{"compound": "Mn3SiS2F6", "space_group": "C2, #5", "method": "HSE06", "calculated minimum direct band gap [eV]": 4.20}
{"compound": "V2SrNa2O7", "space_group": "R32, #155", "method": "HSE06", "calculated minimum direct band gap [eV]": 5.19, "calculated E_g (with SOC) [eV]": 5.16}